compound	space group	case	theory	remark	result
gas-phase dissociation SeMePh⁻ (in loosely held pieces) → SeMe⁻ + Ph	-	-	ωB97M-V//ωB97X-D3(BJ)	not checked against measurements; the ion is at best metastable	ΔE_diss(0 K) 1.24 eV
4H-SiC	P63mc	Na on C's site, 4H polytype, hexagonal (h) C site, charge +2, 1 unpaired electron, Na relaxed off the site, like an interstitial beside a vacancy	DFT (r2SCAN)	-	d(Na–Si) for the nearest Si atom among the neighbours of Na and of its original site 2.30 Å; stretching constant k(Na–Si) for the nearest Si among atoms neighboring Na or its starting site 8.4 eV/Å²; Na–C distance for the 2 nearest C atoms among the neighbors of Na and of its initial site 2.39 Å; k_stretch(Na–C) for the 2 nearest C neighbouring Na or its starting site 2.0 eV/Å²; sodium–silicon separation (2nd–3rd closest Si atoms neighbouring Na or its initial position) 2.41 Å; Na–Si bond-stretching force constant k (2nd–3rd closest Si among the neighbours of Na and of its original site) 6.7 eV/Å²